1. orthorhombic K2LiAgSe2 in Ibam: r²SCAN+rVV10 electron effective mass 0.26 m_0
2. monoclinic KAgInF6 in C2: r2SCAN electron effective mass 24.00 m_0
3. orthorhombic BaPuS3 in Pnma: r²SCAN+rVV10 electron effective mass 5.70 m_0
4. monoclinic Pb2Cd(BO3)2 in C2/m: r2SCAN electron effective mass 0.54 m_0
5. triclinic C18H20O2 in P-1: r²SCAN+rVV10 electron effective mass 7.10 m_0
6. orthorhombic cesium tetrabromothallate(III) in P2_12_12_1: r²SCAN+rVV10 electron effective mass 0.79 m_0
7. orthorhombic Ba2YInSe5 in Cmc2_1: r²SCAN+rVV10 electron effective mass 0.27 m_0
8. monoclinic Hg3PaSe2Br6 in C2/m: r²SCAN+rVV10 electron effective mass 27.00 m_0
9. Co3TeO8 in P63mc: r²SCAN+U electron effective mass 12.00 m_0
10. ScUBr6 in C2/m: r²SCAN+rVV10 electron effective mass 2.00 m_0
11. trigonal silver aluminum selenide in P3m1: r2SCAN electron effective mass 0.17 m_0
12. orthorhombic LaCe2UO8 in Pmmm: r²SCAN+U electron effective mass 11.00 m_0
13. monoclinic VBr2·2H2O in C2/m: r²SCAN+U+rVV10 electron effective mass 1.70 m_0
14. monoclinic AgZnAsS3 in Cc: r2SCAN electron effective mass 0.64 m_0
15. tetragonal NaMnInCl6 in P4_2nm: r²SCAN+U+rVV10 electron effective mass 0.65 m_0
16. Sr2SnSe4 in P21/m: r²SCAN+rVV10 electron effective mass 0.43 m_0